Relaxed structures from a DFT study of Ga on As's site near the interface of HfO2 on GaAs(110)

They can include metastable forms and reference structures, such as a clean host or a free molecule. Learned potentials proposed many of the starting structures, and made any amorphous part.

A periodic cell (As47Ga49H4Hf39O78, charge +3, net moment 1 μB), relaxed in r2SCAN:
217
Lattice="11.3358 0 0 0 12.0234 0 -0.0142 0.5917 27.5038" pbc="T T T"
As 7.048 0.104 0.006
Ga 8.188 2.266 0.086
As 1.255 0.104 0.307
As 6.892 4.372 0.288
Ga 2.839 2.031 0.43
As 1.347 4.028 0.458
Ga 8.691 10.361 0.479
Ga 8.501 6.155 0.628
As 7.336 8.309 0.649
Ga 2.662 10.148 0.572
As 1.302 8.079 0.737
Ga 2.631 6.024 0.807
Ga 5.84 0.178 2.189
As 9.811 2.171 2.185
Ga 0.016 0.22 2.393
As 4.301 2.118 2.423
Ga 5.657 4.169 2.403
As 4.312 10.237 2.371
Ga 11.302 4.076 2.452
As 4.322 6.209 2.519
Ga 5.703 8.233 2.495
As 9.953 6.135 2.563
As 9.957 10.25 2.561
Ga 11.251 8.193 2.696
As 7.074 0.175 4.348
Ga 8.507 2.154 4.269
As 1.43 0.213 4.423
Ga 2.912 2.16 4.433
As 1.459 4.157 4.423
As 7.075 4.156 4.423
Ga 2.867 10.232 4.383
Ga 2.853 6.184 4.488
Ga 8.472 6.153 4.488
As 7.102 8.197 4.498
Ga 8.491 10.217 4.497
As 1.46 8.214 4.563
As 9.917 2.189 6.312
Ga 0.014 0.189 6.431
Ga 5.675 0.169 6.352
Ga 0.011 4.178 6.39
Ga 5.679 4.171 6.433
As 4.248 10.209 6.416
As 4.27 2.177 6.472
As 4.272 6.188 6.502
As 9.932 6.193 6.46
Ga 0.012 8.198 6.529
Ga 5.67 8.202 6.466
As 9.932 10.211 6.491
Ga 8.49 2.18 8.293
Ga 2.815 2.185 8.438
As 1.415 4.204 8.428
As 7.091 4.195 8.446
Ga 8.507 6.196 8.434
Ga 2.828 10.215 8.411
As 7.095 12.193 8.352
As 1.409 0.192 8.47
Ga 2.85 6.188 8.499
As 1.443 8.194 8.517
As 7.088 8.217 8.474
Ga 8.551 10.194 8.512
As 9.956 2.183 10.258
Ga 5.683 12.174 10.344
Ga 5.654 4.21 10.44
Ga 11.317 4.176 10.417
As 9.922 6.201 10.436
As 4.181 10.236 10.441
As 4.241 2.204 10.451
As 4.247 6.213 10.546
Ga 0.08 8.139 10.545
Ga 5.648 8.266 10.45
As 10.023 10.175 10.52
Ga 0.054 12.22 10.525
Ga 8.498 2.274 12.159
Ga 1.72 4.238 12.161
As 7.277 12.189 12.194
Ga 8.361 6.23 12.294
As 7.06 4.193 12.436
As 7.026 8.267 12.436
Ga 8.603 10.136 12.499
Ga 2.786 10.193 12.485
Ga 3.147 2.017 12.632
As 1.478 8.062 12.607
As 1.415 12.283 12.644
Ga 3.171 6.182 12.824
Ga 5.724 12.043 13.96
As 10 2.312 14.099
As 9.5 6.464 14.387
Ga 11.196 8.248 14.44
As 4.172 10.212 14.418
Ga 5.755 8.298 14.539
As 4.451 2.066 14.627
Ga 5.854 4.13 14.588
Ga 11.17 12.247 14.625
As 9.808 10.24 14.669
As 4.489 6.183 14.864
Ga 10.735 4.507 14.975
H 8.895 2.221 15.131
O 1.079 5.122 15.279
O 6.514 11.705 15.62
H 6.696 8.586 15.743
O 7.185 4.029 16.096
O 0.377 8.052 16.32
O 0.089 0.745 16.494
O 9.844 4.118 16.744
Hf 8.368 5.659 16.708
Hf 4.327 11.891 16.66
Hf 1.601 6.285 16.766
O 8.648 7.891 17.231
O 3.039 1.187 17.446
O 6.521 6.282 17.42
Hf 10.227 9.079 17.374
Hf 7.22 11.594 17.42
O 2.725 10.735 17.5
O 5.76 1.122 17.553
O 8.491 1.532 17.598
Hf 10.424 2.345 17.564
O 2.87 4.908 17.617
O 3.219 7.488 17.594
Hf 6.746 2.793 17.702
O 5.013 3.791 17.811
O 5.379 10.488 17.78
O 9.018 10.75 17.788
Hf 4.623 5.941 17.998
O 0.373 5.683 18.096
Hf 1.278 12.18 18.084
O 1.065 2.48 18.19
Hf 3.136 3.033 18.383
Hf 3.693 9.267 18.507
O 8.728 5.833 18.678
O 0.068 10.395 18.697
Hf 7.402 7.539 18.925
O 10.802 0.932 19.112
O 10.524 7.942 19.093
O 5.258 7.749 19.211
O 7.281 11.837 19.493
O 10.365 3.49 19.595
Hf 10.56 5.921 19.639
O 7.122 3.223 19.661
Hf 9.35 11.696 19.653
O 7.637 9.298 19.774
O 2.144 9.042 19.871
O 1.919 0.71 19.978
O 4.312 2.176 20.027
O 2.196 3.784 20.037
O 4.907 5.23 19.965
O 4.192 10.365 20.219
Hf 0.669 2.428 20.431
Hf 0.153 9.111 20.406
Hf 6.267 10.492 20.635
O 7.253 6.825 20.814
Hf 8.758 3.41 20.931
O 8.955 1.267 20.977
Hf 5.493 3.465 20.996
O 0.649 6.433 21.045
O 10.136 10.577 21.107
O 9.406 5.292 21.22
Hf 3.473 0.612 21.251
Hf 5.248 6.792 21.266
O 3.283 7.069 21.454
Hf 2.237 5.186 21.564
O 5.415 12.132 21.586
O 10.02 8.039 21.728
Hf 3.118 9.171 21.758
O 5.295 8.828 21.863
O 0.158 1.29 22.084
O 0.847 3.712 22.101
O 7.205 4.35 22.106
O 4.079 4.3 22.245
O 1.133 8.924 22.255
O 7.52 10.845 22.315
O 2.881 1.893 22.59
Hf 8.181 6.277 22.585
O 3.053 11.075 22.569
O 5.91 2.33 22.717
Hf 9.188 9.582 22.778
Hf 9.663 0.914 22.89
O 9.306 3.007 22.854
Hf 0.188 7.257 23.099
O 5.864 6.509 23.18
O 1.757 5.889 23.388
O 7.735 8.268 23.351
Hf 6.243 12.278 23.39
O 9.985 6.047 23.623
Hf 0.934 2.435 23.748
O 10.02 11.156 23.819
Hf 5.794 8.657 23.911
O 3.527 8.82 23.934
O 7.892 1.143 24.042
Hf 4.207 3.051 23.979
Hf 7.577 3.192 24.009
O 10.245 8.603 24.219
O 5.528 10.611 24.29
O 4.584 0.964 24.49
O 7.799 5.331 24.48
O 10.71 1.463 24.622
Hf 3.406 11.395 24.565
O 1.712 12.451 24.671
O 3.992 5.055 24.786
O 2.411 3.22 24.855
O 0.172 4.232 24.916
O 5.906 3.542 25.026
Hf 5.804 5.695 25.197
O 0.884 7.279 25.188
Hf 2.022 5.261 25.302
O 0.961 9.877 25.349
Hf 9.798 5.088 25.385
Hf 11.303 11.675 25.406
O 5.666 7.634 25.565
Hf 2.561 8.541 25.67
O 8.796 3.368 25.783
Hf 10.737 8.577 26.117
O 3.423 10.316 26.317
O 3.112 6.772 26.439
O 9.742 6.776 26.584
O 10.015 10.436 26.623
H 3.902 2.6 26.801
H 6.416 8.856 26.961

A periodic cell (As47Ga49H4Hf39O78, charge +4), relaxed in r2SCAN:
217
Lattice="11.3358 0 0 0 12.0234 0 -0.0142 0.5917 27.5038" pbc="T T T"
As 7.069 0.093 0.024
Ga 8.188 2.262 0.069
As 1.263 0.09 0.311
As 6.9 4.365 0.291
Ga 2.85 2 0.424
As 1.382 4.008 0.481
Ga 8.704 10.334 0.472
Ga 8.514 6.141 0.627
As 7.342 8.291 0.647
Ga 2.67 10.133 0.568
As 1.311 8.07 0.743
Ga 2.643 6.016 0.805
Ga 5.844 0.167 2.186
As 9.814 2.16 2.188
Ga 0.024 0.209 2.392
As 4.312 2.115 2.431
Ga 11.306 4.061 2.446
Ga 5.667 4.161 2.396
As 4.319 10.231 2.371
As 4.331 6.207 2.525
Ga 5.714 8.226 2.491
As 9.962 6.126 2.567
As 9.961 10.244 2.563
Ga 11.259 8.181 2.692
Ga 8.508 2.154 4.261
As 1.433 0.213 4.426
As 7.076 0.181 4.353
Ga 2.913 2.159 4.43
As 1.46 4.159 4.428
As 7.078 4.163 4.429
Ga 2.876 10.231 4.378
Ga 2.858 6.183 4.484
Ga 8.478 6.153 4.485
As 7.106 8.201 4.499
Ga 8.494 10.215 4.492
As 1.464 8.218 4.565
As 9.912 2.199 6.316
Ga 0.015 0.193 6.428
Ga 5.673 0.178 6.351
Ga 0.001 4.187 6.384
Ga 5.678 4.176 6.432
As 4.249 10.219 6.414
As 4.268 2.188 6.474
As 4.273 6.2 6.501
As 9.93 6.206 6.464
Ga 0.012 8.209 6.525
Ga 5.672 8.209 6.463
As 9.926 10.223 6.492
Ga 8.484 2.195 8.291
As 7.09 0.188 8.353
Ga 2.811 2.195 8.438
As 1.41 4.218 8.426
As 7.086 4.212 8.449
Ga 8.498 6.212 8.431
Ga 2.827 10.228 8.405
As 1.403 0.206 8.47
Ga 2.841 6.203 8.487
As 1.439 8.212 8.515
As 7.08 8.233 8.475
Ga 8.547 10.211 8.514
As 9.956 2.212 10.258
Ga 5.68 12.19 10.347
As 4.234 2.212 10.45
Ga 5.653 4.208 10.445
Ga 11.294 4.22 10.394
As 9.908 6.234 10.434
As 4.174 10.253 10.437
As 4.245 6.215 10.532
Ga 0.073 8.166 10.54
Ga 5.642 8.288 10.454
As 10.014 10.199 10.52
Ga 0.051 12.24 10.526
Ga 1.719 4.242 12.137
Ga 8.495 2.285 12.161
As 7.27 12.202 12.195
Ga 8.353 6.24 12.298
As 7.056 4.203 12.435
As 7.019 8.277 12.437
Ga 8.597 10.149 12.504
Ga 2.782 10.222 12.48
As 1.406 0.285 12.646
Ga 3.152 2.041 12.643
As 1.467 8.077 12.606
Ga 3.197 6.255 12.799
Ga 5.717 12.055 13.965
As 9.992 2.32 14.098
As 9.497 6.467 14.384
Ga 11.188 8.249 14.447
As 4.161 10.221 14.413
Ga 5.73 8.305 14.526
As 4.447 2.075 14.635
Ga 5.854 4.131 14.588
Ga 11.16 12.255 14.631
As 9.804 10.245 14.667
As 4.468 6.176 14.849
Ga 10.732 4.512 14.977
H 8.884 2.233 15.125
O 1.075 5.132 15.27
O 6.497 11.699 15.623
H 6.657 8.561 15.747
O 7.177 4.036 16.088
O 0.372 8.055 16.319
O 0.085 0.749 16.493
O 9.839 4.12 16.74
Hf 8.362 5.666 16.709
Hf 4.329 11.886 16.67
Hf 1.601 6.284 16.766
O 8.641 7.888 17.227
O 3.038 1.184 17.448
O 6.512 6.283 17.418
Hf 10.224 9.076 17.38
Hf 7.229 11.61 17.42
O 2.723 10.732 17.502
O 5.758 1.129 17.552
O 8.485 1.532 17.586
Hf 10.422 2.349 17.569
O 2.869 4.906 17.614
O 3.221 7.485 17.593
Hf 6.744 2.799 17.701
O 5.011 3.793 17.814
O 5.379 10.492 17.791
O 9.018 10.749 17.785
Hf 4.62 5.938 18.012
O 0.37 5.681 18.092
Hf 1.276 12.179 18.084
O 1.063 2.477 18.19
Hf 3.133 3.031 18.384
Hf 3.69 9.265 18.51
O 8.724 5.831 18.676
O 0.062 10.392 18.702
Hf 7.4 7.539 18.928
O 10.799 0.928 19.111
O 10.519 7.938 19.093
O 5.257 7.749 19.218
O 7.286 11.834 19.49
O 10.364 3.484 19.592
Hf 10.559 5.916 19.637
O 7.122 3.22 19.661
Hf 9.354 11.685 19.656
O 7.644 9.296 19.779
O 2.142 9.036 19.873
O 1.917 0.707 19.978
O 4.308 2.173 20.028
O 2.192 3.781 20.036
O 4.901 5.228 19.97
O 4.187 10.364 20.223
Hf 0.667 2.422 20.434
Hf 0.153 9.104 20.409
Hf 6.265 10.489 20.629
O 7.252 6.82 20.814
Hf 8.757 3.403 20.931
O 8.958 1.26 20.979
Hf 5.492 3.46 20.995
O 0.648 6.427 21.045
O 10.139 10.57 21.113
Hf 3.473 0.604 21.249
O 9.407 5.284 21.218
Hf 5.247 6.792 21.268
O 3.282 7.065 21.459
Hf 2.239 5.179 21.563
O 5.418 12.13 21.581
O 10.018 8.03 21.73
Hf 3.118 9.167 21.759
O 5.295 8.826 21.865
O 0.161 1.283 22.088
O 0.852 3.704 22.107
O 7.205 4.344 22.105
O 4.078 4.29 22.246
O 1.132 8.919 22.258
O 7.52 10.839 22.313
O 2.884 1.882 22.596
Hf 8.185 6.271 22.582
O 3.057 11.07 22.574
O 5.913 2.326 22.718
Hf 9.187 9.576 22.777
Hf 9.665 0.911 22.892
O 9.306 3.003 22.856
Hf 0.19 7.25 23.096
O 5.864 6.505 23.182
O 1.758 5.881 23.389
O 7.737 8.26 23.352
Hf 6.247 12.272 23.386
O 9.989 6.038 23.621
Hf 0.944 2.423 23.751
O 10.022 11.149 23.822
Hf 5.799 8.655 23.91
O 3.531 8.815 23.934
O 7.893 1.137 24.044
Hf 4.209 3.044 23.979
Hf 7.571 3.186 24.001
O 10.244 8.594 24.222
O 5.533 10.608 24.294
O 4.591 0.96 24.493
O 7.8 5.324 24.477
O 10.716 1.456 24.626
Hf 3.415 11.391 24.566
O 1.716 12.441 24.677
O 3.991 5.051 24.782
O 2.416 3.21 24.866
O 0.177 4.228 24.934
O 5.906 3.54 25.03
Hf 5.804 5.694 25.186
O 0.889 7.27 25.192
Hf 2.025 5.254 25.299
Hf 9.796 5.08 25.378
O 0.966 9.864 25.355
Hf 11.306 11.664 25.4
O 5.667 7.631 25.565
Hf 2.57 8.534 25.665
O 8.795 3.359 25.784
Hf 10.745 8.563 26.111
O 3.428 10.307 26.32
O 3.116 6.765 26.444
O 9.752 6.758 26.59
O 10.022 10.424 26.628
H 3.931 2.559 26.814
H 6.428 8.822 26.955

A periodic cell (As47Ga49H4Hf39O78), relaxed in r2SCAN:
217
Lattice="11.3358 0 0 0 12.0234 0 -0.0142 0.5917 27.5038" pbc="T T T"
Ga 8.204 2.322 0.113
As 1.247 0.16 0.299
As 6.884 4.422 0.277
Ga 2.832 2.102 0.447
As 1.311 4.089 0.426
Ga 8.678 10.436 0.482
Ga 8.481 6.218 0.618
As 7.322 8.379 0.629
Ga 2.654 10.202 0.571
As 1.288 8.13 0.714
Ga 2.618 6.074 0.796
Ga 5.83 0.251 2.209
As 9.8 2.236 2.193
Ga 0.007 0.291 2.402
As 4.278 2.179 2.438
Ga 5.645 4.23 2.42
As 4.295 10.306 2.37
Ga 11.289 4.148 2.452
As 9.929 6.203 2.548
As 4.315 6.271 2.477
Ga 5.69 8.309 2.495
As 9.945 10.317 2.551
Ga 11.236 8.264 2.692
Ga 8.497 2.218 4.309
As 7.056 0.239 4.362
As 1.403 0.282 4.438
As 1.441 4.227 4.394
As 7.065 4.208 4.426
Ga 2.838 6.257 4.447
Ga 2.846 10.316 4.404
Ga 2.89 2.233 4.475
Ga 8.452 6.222 4.498
As 1.444 8.28 4.549
As 7.092 8.271 4.487
Ga 8.482 10.296 4.508
As 9.904 2.254 6.342
Ga 5.675 0.277 6.404
Ga 0.003 4.241 6.387
As 4.289 6.259 6.405
As 4.236 10.303 6.424
Ga 11.326 0.26 6.478
As 4.235 2.248 6.519
Ga 5.669 4.227 6.462
As 9.901 6.247 6.457
Ga 5.646 8.3 6.462
Ga 11.316 8.263 6.529
As 9.903 10.273 6.507
As 7.09 0.309 8.416
Ga 8.568 2.309 8.415
As 1.413 4.262 8.361
Ga 2.87 6.225 8.373
Ga 8.429 6.283 8.429
Ga 2.791 10.265 8.425
As 1.395 0.25 8.509
Ga 2.811 2.255 8.548
As 7.051 4.251 8.496
As 1.425 8.225 8.489
As 7.019 8.293 8.486
Ga 8.464 10.302 8.514
Ga 5.612 0.252 10.393
As 10.133 2.447 10.363
As 9.853 6.306 10.378
As 4.18 10.271 10.431
Ga 5.539 4.2 10.482
Ga 0.274 4.576 10.522
As 4.114 6.196 10.466
Ga 5.532 8.234 10.467
Ga 11.29 8.298 10.475
As 9.971 10.316 10.48
Ga 0.048 0.34 10.595
As 4.134 2.216 10.647
Ga 2.062 5.827 11.886
Ga 8.516 2.27 12.146
As 7.296 12.16 12.194
Ga 8.337 6.206 12.272
As 7.031 4.155 12.473
As 1.403 8.17 12.45
As 6.957 8.201 12.461
Ga 8.57 10.096 12.467
Ga 2.779 10.241 12.456
As 1.486 0.303 12.699
Ga 2.997 2.3 12.971
Ga 2.635 4.663 13.84
As 9.993 2.217 14.128
Ga 5.991 11.8 14.127
Ga 11.22 8.241 14.35
As 9.541 6.398 14.372
As 4.187 10.119 14.399
Ga 5.592 8.082 14.529
Ga 11.231 12.168 14.603
As 4.698 1.758 14.696
Ga 5.937 3.889 14.701
As 9.821 10.189 14.688
Ga 10.784 4.423 14.841
As 4.517 5.842 15.061
H 8.935 2.17 15.215
O 1.203 4.937 15.239
O 6.931 11.256 15.65
H 6.514 8.293 15.78
O 7.323 3.798 16.242
O 0.409 7.955 16.289
O 0.139 0.737 16.517
Hf 4.25 11.827 16.601
O 10.017 4.129 16.688
Hf 8.435 5.481 16.687
Hf 1.617 6.245 16.751
O 8.659 7.928 17.224
Hf 10.258 9.079 17.308
O 6.599 6.137 17.431
O 5.886 0.749 17.51
O 3.073 1.13 17.504
Hf 10.545 2.367 17.529
O 3.164 7.405 17.524
O 2.622 10.675 17.468
Hf 7.048 10.96 17.54
O 2.884 4.821 17.633
O 5.138 10.211 17.562
Hf 6.777 2.509 17.765
O 5.077 3.634 17.837
O 9.057 10.72 17.838
O 8.696 1.666 17.925
Hf 4.641 5.832 17.884
O 0.446 5.686 18.132
Hf 1.29 12.148 18.107
O 1.137 2.527 18.21
Hf 3.191 2.977 18.417
Hf 3.594 9.176 18.447
O 8.806 5.807 18.633
O 0.12 10.407 18.649
Hf 7.361 7.455 18.789
O 5.165 7.579 19.128
O 10.549 7.966 19.085
O 10.915 0.996 19.165
O 7.119 9.389 19.183
O 7.251 11.832 19.515
Hf 9.299 11.904 19.532
Hf 10.597 5.949 19.648
O 7.119 3.163 19.693
O 10.448 3.579 19.66
O 2.102 9.028 19.879
O 1.957 0.714 19.998
O 4.965 5.155 19.977
O 4.366 2.12 20.053
O 2.279 3.768 20.088
O 4.195 10.336 20.156
Hf 0.711 2.462 20.434
Hf 0.102 9.201 20.373
Hf 6.227 10.486 20.674
O 7.284 7.01 20.776
Hf 8.773 3.463 20.9
O 8.943 1.348 20.989
Hf 5.519 3.449 21.009
O 9.994 10.639 20.991
O 0.657 6.416 21.087
O 9.373 5.374 21.2
Hf 5.259 6.772 21.177
Hf 3.471 0.628 21.276
O 3.308 7.073 21.441
Hf 2.266 5.189 21.589
O 5.407 12.113 21.61
O 10.025 8.109 21.704
Hf 3.107 9.171 21.724
O 5.296 8.838 21.827
O 0.184 1.321 22.088
O 0.876 3.741 22.129
O 7.203 4.39 22.08
O 1.113 8.972 22.231
O 4.095 4.294 22.282
O 7.492 10.806 22.323
O 2.894 1.908 22.616
Hf 8.17 6.332 22.566
O 3.053 11.068 22.557
O 5.937 2.329 22.745
O 9.321 3.067 22.838
Hf 9.207 9.633 22.771
Hf 9.69 0.968 22.867
O 5.889 6.537 23.129
Hf 0.202 7.295 23.085
O 1.791 5.943 23.401
O 7.755 8.307 23.356
Hf 6.256 12.291 23.41
O 9.98 6.107 23.604
Hf 0.952 2.468 23.759
O 10.053 11.204 23.776
Hf 5.794 8.662 23.874
O 3.52 8.83 23.917
O 7.921 1.158 24.027
Hf 4.225 3.071 24.004
Hf 7.603 3.216 24.004
O 10.259 8.65 24.204
O 5.521 10.617 24.282
O 4.596 0.97 24.497
O 7.811 5.361 24.457
O 10.715 1.506 24.619
Hf 3.405 11.405 24.555
O 1.724 12.486 24.664
O 4.014 5.075 24.809
O 2.421 3.255 24.864
O 0.178 4.276 24.887
O 5.934 3.566 25.025
Hf 5.83 5.716 25.19
O 0.874 7.321 25.178
Hf 2.035 5.296 25.309
O 0.962 9.927 25.326
Hf 9.808 5.135 25.369
Hf 11.312 11.72 25.41
O 5.681 7.653 25.533
Hf 2.549 8.575 25.661
O 8.81 3.413 25.77
Hf 10.727 8.624 26.111
O 3.422 10.347 26.304
O 3.113 6.816 26.419
O 9.728 6.83 26.557
O 10.008 10.489 26.596
H 3.887 2.673 26.803
H 6.405 8.96 26.939
As 7.018 0.764 27.498

A periodic cell (As47Ga49H4Hf39O78, charge -2), relaxed in r2SCAN:
217
Lattice="11.3358 0 0 0 12.0234 0 -0.0142 0.5917 27.5038" pbc="T T T"
Ga 8.211 2.284 0.087
As 1.242 0.112 0.304
As 6.888 4.381 0.275
Ga 2.828 2.053 0.442
As 1.321 4.048 0.433
Ga 8.688 10.381 0.479
Ga 8.5 6.164 0.629
Ga 2.649 10.157 0.576
As 1.274 8.088 0.714
As 7.332 8.32 0.655
Ga 2.617 6.042 0.798
Ga 5.84 0.181 2.2
As 9.807 2.174 2.182
Ga 0.01 0.225 2.406
As 4.29 2.113 2.424
Ga 5.656 4.17 2.413
As 4.301 10.234 2.374
Ga 11.308 4.079 2.468
As 4.307 6.201 2.509
Ga 5.693 8.231 2.513
As 9.941 6.13 2.567
As 9.948 10.245 2.557
Ga 11.244 8.193 2.703
Ga 8.51 2.142 4.299
As 1.42 0.196 4.429
As 7.065 0.154 4.351
As 1.449 4.135 4.429
As 7.065 4.13 4.425
Ga 2.852 10.218 4.412
Ga 2.91 2.145 4.463
Ga 8.466 6.134 4.522
Ga 2.846 6.165 4.507
As 7.09 8.176 4.51
Ga 8.486 10.204 4.517
As 1.45 8.186 4.562
As 9.916 2.155 6.326
Ga 5.663 0.142 6.378
Ga 0.029 4.145 6.449
As 4.228 10.176 6.436
Ga 0.011 0.162 6.468
As 4.251 2.143 6.496
Ga 5.666 4.143 6.463
As 4.253 6.15 6.511
As 9.918 6.143 6.488
Ga 5.649 8.174 6.497
As 9.935 10.169 6.494
Ga 0.001 8.155 6.552
Ga 8.483 2.135 8.333
As 7.093 12.133 8.351
Ga 2.822 2.144 8.516
As 1.404 4.149 8.471
As 7.061 4.14 8.465
Ga 8.477 6.152 8.493
As 1.426 8.127 8.53
As 7.07 8.168 8.485
Ga 8.533 10.144 8.518
Ga 2.808 10.157 8.47
As 1.401 12.165 8.496
Ga 2.853 6.131 8.557
As 9.942 2.15 10.272
Ga 5.625 12.129 10.32
As 4.207 2.097 10.528
Ga 5.577 4.142 10.464
Ga 0.016 4.15 10.543
As 9.887 6.125 10.477
Ga 5.628 8.15 10.485
As 4.182 10.143 10.48
As 10 10.111 10.514
As 4.2 6.161 10.612
Ga 0.041 8.073 10.571
Ga 0.012 12.175 10.56
Ga 8.461 2.159 12.183
As 7.23 12.089 12.161
Ga 1.663 4.109 12.314
As 7.02 4.107 12.427
Ga 8.408 6.108 12.438
As 7.042 8.145 12.477
Ga 2.718 10.14 12.52
Ga 8.555 10.057 12.494
As 1.44 8.073 12.612
As 1.372 12.137 12.643
Ga 2.851 2.072 12.686
Ga 2.879 6.07 12.89
Ga 5.676 12.041 13.927
As 10.06 2.305 13.996
Ga 11.122 8.136 14.42
As 4.148 10.19 14.442
Ga 5.709 4.126 14.526
As 9.675 6.136 14.503
As 4.396 1.992 14.584
Ga 5.723 8.271 14.558
Ga 11.08 12.21 14.586
As 9.757 10.16 14.679
As 4.418 6.202 14.863
H 9.017 2.301 15.11
O 1.301 5.286 15.236
Ga 11.123 4.211 15.462
O 6.507 11.654 15.589
H 6.684 8.576 15.749
O 7.037 4.127 15.95
O 0.439 8.092 16.308
O 0.083 0.726 16.478
Hf 4.391 11.973 16.615
Hf 8.313 5.617 16.746
Hf 1.637 6.381 16.767
O 8.669 7.97 17.247
Hf 10.258 9.107 17.318
Hf 7.276 11.657 17.354
O 3.109 1.246 17.468
O 5.858 1.191 17.49
O 8.88 3.824 17.527
O 6.554 6.343 17.451
O 2.738 10.811 17.487
O 8.534 1.322 17.58
Hf 10.389 2.467 17.562
Hf 6.928 2.885 17.624
O 3.259 7.566 17.615
O 2.884 4.977 17.699
O 5.099 3.831 17.844
O 5.394 10.533 17.805
O 9 10.68 17.819
O 0.26 5.631 17.95
Hf 4.642 5.991 17.963
Hf 1.296 12.286 18.019
O 1.129 2.509 18.21
Hf 3.216 3.081 18.373
Hf 3.726 9.373 18.468
O 0.05 10.502 18.704
O 8.765 6.037 18.757
Hf 7.449 7.624 18.924
O 10.696 7.982 19.045
O 10.85 1.025 19.103
O 5.286 7.801 19.234
O 7.313 11.836 19.484
Hf 10.598 5.949 19.599
Hf 9.406 11.749 19.552
O 7.142 3.226 19.685
O 10.479 3.573 19.672
O 2.165 9.12 19.867
O 7.709 9.303 19.931
O 1.946 0.703 19.993
O 4.344 2.182 20.049
O 4.904 5.261 19.987
O 2.266 3.801 20.052
O 4.207 10.436 20.224
Hf 0.737 2.445 20.408
Hf 0.176 9.214 20.365
Hf 6.303 10.55 20.611
O 7.257 6.845 20.819
O 8.979 1.314 20.936
Hf 8.8 3.446 20.893
Hf 5.529 3.492 20.966
O 0.681 6.406 21.043
O 10.139 10.668 21.094
Hf 3.501 0.615 21.23
O 9.424 5.341 21.213
Hf 5.266 6.85 21.223
O 3.293 7.104 21.459
Hf 2.287 5.195 21.56
O 5.444 12.154 21.613
O 10.062 8.089 21.673
Hf 3.133 9.203 21.732
O 5.292 8.874 21.87
O 0.185 1.306 22.076
O 0.917 3.722 22.119
O 7.236 4.368 22.11
O 1.151 8.956 22.239
O 4.102 4.293 22.267
O 7.543 10.9 22.339
O 2.908 1.88 22.603
Hf 8.189 6.289 22.557
O 3.072 11.09 22.579
O 5.944 2.349 22.719
Hf 9.195 9.615 22.72
Hf 9.682 0.924 22.826
O 9.334 3.023 22.827
Hf 0.207 7.28 23.046
O 5.867 6.534 23.163
O 7.746 8.298 23.323
O 1.789 5.926 23.386
Hf 6.274 12.298 23.404
O 10.002 6.084 23.61
Hf 0.962 2.436 23.729
O 10.035 11.173 23.791
Hf 5.809 8.674 23.896
O 3.538 8.848 23.944
O 7.93 1.168 24.032
Hf 4.231 3.06 23.97
Hf 7.604 3.21 23.976
O 10.247 8.63 24.174
O 5.552 10.626 24.306
O 4.606 0.979 24.506
O 7.821 5.352 24.467
O 10.722 1.475 24.596
Hf 3.429 11.409 24.561
O 1.726 12.456 24.675
O 2.428 3.237 24.844
O 4.011 5.064 24.802
O 0.187 4.25 24.89
O 5.936 3.561 25.011
Hf 5.828 5.71 25.171
O 0.875 7.302 25.165
Hf 2.032 5.274 25.285
O 0.952 9.896 25.332
Hf 9.818 5.113 25.364
Hf 11.298 11.698 25.385
O 5.696 7.646 25.553
Hf 2.545 8.562 25.656
O 8.82 3.395 25.773
Hf 10.722 8.598 26.073
O 3.414 10.331 26.315
O 3.104 6.798 26.424
O 9.733 6.802 26.563
O 9.999 10.454 26.593
H 3.876 2.62 26.796
H 6.413 8.871 26.966
As 7.032 0.712 27.494
